Ni4CuSe8(001) (F-43m), slab thickness = 9.9 Å by vdW-DF3-opt2 => workfunction 5.39 eV
Y3AuZn2(11-20) (P-3m1), slab thickness = 12.5 Å by HSE06 => workfunction 3.57 eV
NiTeS2(11-20) (R-3m), slab thickness = 6.8 Å by HSE06 => workfunction 5.35 eV
V2MoO6(100) (P4_2/mnm), slab thickness = 7.0 Å by PBEsol (remark: doubtful) => workfunction 5.70 eV